{"formula": "CaCeZr2O7", "sg": "Imma", "case": "-1.5% (100) biaxial strain", "xc": "PBE", "theoretical lowest direct band-gap energy E_dir [eV]": 1.214}
{"formula": "Heusler Co2MnSi", "sg": "Fm-3m", "case": "+6.75% shear strain between [110] and [001]", "xc": "PBEsol", "N(E) within ~0.2 eV of EF [states/eV per atom]": 0.302, "Fermi-surface average of vF [10⁵ m/s]": 5.172, "spin polarization near the Fermi level [%]": 95.33, "largest on-site spin moment [μ_B]": 2.934, "elastic strain energy [meV atom⁻¹]": 24.53, "shear stress [GPa]": 10.89, "measured": "unstrained Co2MnSi (L21, Fm-3m): ordered moment = 3.6 μB (for Mn)"}
{"formula": "HfSTe", "case": "atomically thin sheet, under an in-plane biaxial strain of +2.25%", "xc": "HSE06@PBE", "theoretical lowest direct band-gap energy E_dir [eV]": 1.609}
{"formula": "Ga3SbBi2", "sg": "P3m1", "case": "using the In3SbBi2 cell parameters", "xc": "LAK", "N(E) within ~0.2 eV of EF [states/eV per atom]": 0.087}
{"formula": "InGaAs2", "sg": "P3m1", "xc": "PBE", "volume per atom [Å³/atom]": 26.7}
{"formula": "SnGe2N4", "sg": "R3m", "xc": "PBE", "electron effective mass m* [m_e]": 0.12}
{"formula": "BaSrSi4", "sg": "I-4m2", "case": "(001) plane strained biaxially by +1.5%, remaining dimensions unchanged", "xc": "PET-OMAD-S (machine-learned potential)", "elastic strain energy [meV atom⁻¹]": 3.366, "direction-averaged in-plane stress σip (positive for tension) [GPa]": 1.467}
{"formula": "FeS (iron(II) sulfide)", "sg": "P6_3mc", "xc": "PET-OMat-S (machine-learned potential)", "ΔEf [eV/atom]": -0.27, "measured": "FeS (pyrrhotite): formation enthalpy = -23.9 kcal/mol (298 K, iron-rich)"}
{"formula": "In4TeSeS2", "sg": "P3m1", "case": "(0001) plane strained biaxially by +3%, remaining dimensions unchanged", "xc": "PBE+D3", "theoretical band gap Eg [eV]": 0.22}
{"formula": "Hf2V2Si3Ge", "sg": "Pm", "xc": "PET-MAD-S 1.6 (machine-learned potential)", "VRH shear modulus G [GPa]": 89.44, "polycrystalline Young's modulus (Hill) [GPa]": 224.3, "Voigt-Reuss-Hill Poisson ratio ν_VRH": 0.254, "vL (polycrystal) [km s⁻¹]": 5.698, "shear sound speed (polycrystalline) [km s⁻¹]": 3.273, "Debye temperature from elastic constants [K]": 435.9}
{"formula": "MgCdZn2O4", "sg": "P3m1", "xc": "PBEsol", "hole effective mass (harmonic mean over directions) [m_e]": 0.604, "VRH shear modulus G [GPa]": 31.65, "polycrystalline Young's modulus (Hill) [GPa]": 87.54, "elastic stiffness constant C11 [GPa]": 167.5, "elastic stiffness constant C12 [GPa]": 99.45}
{"formula": "Li2SnWO6", "sg": "R3", "xc": "PET-OMat-S (machine-learned potential)", "remark": "without LO-TO splitting", "highest phonon wavenumber at q = 0 (without LO–TO splitting) [cm^-1]": 830}